{"formula": "GaLa₅Te₄", "sg": "I4/m", "case": "wavelength: 633, thickness: 10", "xc": "DFT (PBEsol)", "least plasma energy over polarisations [eV]": 2.63, "ratio of the second-greatest to the greatest of the three principal plasma energies": 0.86, "reflectance at 633 nm [%]": 34, "plasmonic quality −ε1/ε2 at 633 nm": 0.00, "lightness L*": 59, "redness a*": 13}
{"formula": "D019 InTi₃", "sg": "P6₃/mmc", "case": "wavelength: 532, thickness: 10", "xc": "DFT (PBEsol)", "least plasma energy over polarisations [eV]": 1.87, "ratio of the second-greatest to the greatest of the three principal plasma energies": 0.68, "reflectance at 532 nm [%]": 56, "plasmonic quality −ε1/ε2 at 532 nm": 0.043, "lightness L*": 79, "redness a*": -2}
{"formula": "GaV₅C₂", "sg": "Immm", "case": "wavelength: 633, thickness: 10", "xc": "r2SCAN meta-GGA", "least plasma energy over polarisations [eV]": 2.48, "ratio of the second-greatest to the greatest of the three principal plasma energies": 0.97, "reflectance at 633 nm [%]": 55, "plasmonic quality −ε1/ε2 at 633 nm": 0.00, "lightness L*": 78, "redness a*": 1}
{"formula": "AuPd₈Te₂", "sg": "Pnma", "case": "wavelength: 633, thickness: 10", "xc": "r2SCAN meta-GGA", "least plasma energy over polarisations [eV]": 2.45, "ratio of the second-greatest to the greatest of the three principal plasma energies": 0.93, "reflectance at 633 nm [%]": 62, "plasmonic quality −ε1/ε2 at 633 nm": 0.34, "lightness L*": 82, "redness a*": 0.00}
{"formula": "TiSc₂N₃", "sg": "P3̄m1", "xc": "r2SCAN meta-GGA", "least plasma energy over polarisations [eV]": 2.97, "ratio of the second-greatest to the greatest of the three principal plasma energies": 1, "share of sunlight that a flat surface absorbs [%]": 56, "transmittance of daylight through a film 10 nm thick [%]": 67, "plasmonic quality −ε1/ε2 at 633 nm": 0.00, "reflectance at 633 nm [%]": 19}
{"formula": "Ca₃N", "sg": "P6₃/mcm", "xc": "r2SCAN+rVV10", "least plasma energy over polarisations [eV]": 2.79, "ratio of the second-greatest to the greatest of the three principal plasma energies": 0.66, "share of sunlight that a flat surface absorbs [%]": 46, "transmittance of daylight through a film 10 nm thick [%]": 83, "plasmonic quality −ε1/ε2 at 1064 nm": 1.55, "reflectance at 1064 nm [%]": 82}
{"formula": "Er3InN", "sg": "Pm-3m", "case": "wavelength: 555, thickness: 200", "xc": "DFT (PBEsol)", "least plasma energy over polarisations [eV]": 3.34, "ratio of the second-greatest to the greatest of the three principal plasma energies": 1, "width of the clear window above the lowest plasmon [eV]": 0.29, "reflectance at 555 nm [%]": 59, "plasmonic quality −ε1/ε2 at 555 nm": 0.13, "lightness L*": 80.8}
{"formula": "Bi₂Sr₃O", "sg": "Cmcm", "xc": "r2SCAN+rVV10", "least plasma energy over polarisations [eV]": 0.11, "ratio of the second-greatest to the greatest of the three principal plasma energies": 0.74, "share of sunlight that a flat surface absorbs [%]": 50, "transmittance of daylight through a film 10 nm thick [%]": 77, "plasmonic quality −ε1/ε2 at 633 nm": 0.00, "reflectance at 633 nm [%]": 40}
{"formula": "Li2AuSn", "sg": "F-43m", "case": "wavelength: 633, thickness: 10", "xc": "DFT (PBEsol)", "least plasma energy over polarisations [eV]": 6.75, "ratio of the second-greatest to the greatest of the three principal plasma energies": 1, "width of the clear window above the lowest plasmon [eV]": 0.00, "reflectance at 633 nm [%]": 66, "plasmonic quality −ε1/ε2 at 633 nm": 1.77, "lightness L*": 56}
{"formula": "Hf2CoCuGe2", "sg": "P21/m", "case": "wavelength: 633, thickness: 10", "xc": "r2SCAN meta-GGA", "least plasma energy over polarisations [eV]": 1.33, "ratio of the second-greatest to the greatest of the three principal plasma energies": 0.87, "reflectance at 633 nm [%]": 50, "plasmonic quality −ε1/ε2 at 633 nm": 0.00, "lightness L*": 75, "redness a*": 1}
{"formula": "Ti2NbO6", "sg": "P-31m", "xc": "r2SCAN meta-GGA", "least plasma energy over polarisations [eV]": 1.45, "ratio of the second-greatest to the greatest of the three principal plasma energies": 0.61, "share of sunlight that a flat surface absorbs [%]": 76, "transmittance of daylight through a film 10 nm thick [%]": 94, "plasmonic quality −ε1/ε2 at 633 nm": 0.00, "reflectance at 633 nm [%]": 10}
{"formula": "lithium hexaboride", "sg": "Pm3̄m", "xc": "r2SCAN meta-GGA", "least plasma energy over polarisations [eV]": 5.12, "ratio of the second-greatest to the greatest of the three principal plasma energies": 1, "share of sunlight that a flat surface absorbs [%]": 33, "transmittance of daylight through a film 10 nm thick [%]": 95, "plasmonic quality −ε1/ε2 at 800 nm": 7.00, "reflectance at 800 nm [%]": 91}
{"formula": "AgIrNd₂", "sg": "P2₁/m", "case": "wavelength: 300, thickness: 10", "xc": "r2SCAN meta-GGA", "least plasma energy over polarisations [eV]": 3.39, "ratio of the second-greatest to the greatest of the three principal plasma energies": 0.92, "reflectance at 300 nm [%]": 48, "plasmonic quality −ε1/ε2 at 300 nm": 0.311, "lightness L*": 76, "redness a*": -1}
{"formula": "Sc₅SiSe₅", "sg": "Cm", "xc": "r2SCAN meta-GGA", "least plasma energy over polarisations [eV]": 2.61, "ratio of the second-greatest to the greatest of the three principal plasma energies": 0.88, "share of sunlight that a flat surface absorbs [%]": 65, "transmittance of daylight through a film 200 nm thick [%]": 0.00, "plasmonic quality −ε1/ε2 at 555 nm": 0.00, "reflectance at 555 nm [%]": 33}
{"formula": "SnTi₃", "sg": "Cmcm", "case": "wavelength: 633, thickness: 10", "xc": "DFT (PBEsol)", "least plasma energy over polarisations [eV]": 2.02, "ratio of the second-greatest to the greatest of the three principal plasma energies": 0.73, "reflectance at 633 nm [%]": 53, "plasmonic quality −ε1/ε2 at 633 nm": 0.00, "lightness L*": 78, "redness a*": -1}
{"formula": "high-temperature trivanadium pentoxide", "xc": "r2SCAN meta-GGA", "least plasma energy over polarisations [eV]": 1.17, "ratio of the second-greatest to the greatest of the three principal plasma energies": 0.88, "share of sunlight that a flat surface absorbs [%]": 67, "transmittance of daylight through a film 10 nm thick [%]": 90, "plasmonic quality −ε1/ε2 at 633 nm": 0.18, "reflectance at 633 nm [%]": 26}
{"formula": "In₂BaGe₂", "sg": "P3̄m1", "case": "wavelength: 555, thickness: 200", "xc": "DFT (PBEsol)", "least plasma energy over polarisations [eV]": 1.45, "ratio of the second-greatest to the greatest of the three principal plasma energies": 1, "reflectance at 555 nm [%]": 56, "plasmonic quality −ε1/ε2 at 555 nm": 0.00, "lightness L*": 79, "redness a*": -4}
{"formula": "MgZr4N5", "sg": "I4/m", "xc": "r2SCAN meta-GGA", "least plasma energy over polarisations [eV]": 4.96, "ratio of the second-greatest to the greatest of the three principal plasma energies": 0.68, "share of sunlight that a flat surface absorbs [%]": 34, "transmittance of daylight through a film 200 nm thick [%]": 0.00, "plasmonic quality −ε1/ε2 at 555 nm": 1.65, "reflectance at 555 nm [%]": 70}
{"formula": "Cu₂BaKTe₄", "sg": "I4mm", "case": "wavelength: 633, thickness: 10", "xc": "DFT (PBEsol)", "least plasma energy over polarisations [eV]": 0.16, "ratio of the second-greatest to the greatest of the three principal plasma energies": 1, "width of the clear window above the lowest plasmon [eV]": 0.00, "reflectance at 633 nm [%]": 17, "plasmonic quality −ε1/ε2 at 633 nm": 0.00, "lightness L*": 55}
{"formula": "B2 YMg", "sg": "Pm-3m", "xc": "r2SCAN meta-GGA", "least plasma energy over polarisations [eV]": 4.11, "ratio of the second-greatest to the greatest of the three principal plasma energies": 1, "share of sunlight that a flat surface absorbs [%]": 45, "transmittance of daylight through a film 200 nm thick [%]": 0.00, "plasmonic quality −ε1/ε2 at 555 nm": 0.18, "reflectance at 555 nm [%]": 52}
{"formula": "Sc₂HCl₂", "sg": "P3̄m1", "xc": "r2SCAN meta-GGA", "least plasma energy over polarisations [eV]": 0.78, "ratio of the second-greatest to the greatest of the three principal plasma energies": 1, "share of sunlight that a flat surface absorbs [%]": 67, "transmittance of daylight through a film 10 nm thick [%]": 58, "plasmonic quality −ε1/ε2 at 633 nm": 0.00, "reflectance at 633 nm [%]": 38}
{"formula": "AlMn₅", "sg": "C2/m", "case": "wavelength: 633, thickness: 10", "xc": "r2SCAN meta-GGA", "least plasma energy over polarisations [eV]": 2.21, "ratio of the second-greatest to the greatest of the three principal plasma energies": 0.92, "reflectance at 633 nm [%]": 49, "plasmonic quality −ε1/ε2 at 633 nm": 0.00, "lightness L*": 74, "redness a*": -1}
{"formula": "L10 CdPd", "case": "wavelength: 633, thickness: 10", "xc": "r2SCAN meta-GGA", "least plasma energy over polarisations [eV]": 6.37, "ratio of the second-greatest to the greatest of the three principal plasma energies": 0.73, "reflectance at 633 nm [%]": 62, "plasmonic quality −ε1/ε2 at 633 nm": 0.64, "lightness L*": 80, "redness a*": 4}
{"formula": "YZr4N6", "sg": "Cmcm", "xc": "r2SCAN meta-GGA", "least plasma energy over polarisations [eV]": 1.39, "ratio of the second-greatest to the greatest of the three principal plasma energies": 0.40, "share of sunlight that a flat surface absorbs [%]": 66, "transmittance of daylight through a film 10 nm thick [%]": 83, "plasmonic quality −ε1/ε2 at 633 nm": 0.00, "reflectance at 633 nm [%]": 15}